Computed values

formula, system, theory, remark, result
Si on Hf's site in a stack of amorphous HfO2 between W(110) electrodes with 6.2 more O per nm², "in a-HfO2, 3.2 Å from the outermost atomic plane of the electrode at interface 1, coordinated by 7 O, 8.8×10¹³ cm⁻²", r²SCAN, one site in one model, "number of Bader electrons that the electrode gains from the defect 0.15; length of the Si atom's shortest bond, to O 1.72 Å; Bader charge of the Si atom 3.31 e"
gas-phase dissociative ionization e⁻ + BCl2(SMe) → BCl2 + SMe⁺ + 2 e⁻, -, ωB97M-V//ωB97X-D3(BJ), not checked against measurements, thermochemical threshold energy at 0 K 13.69 eV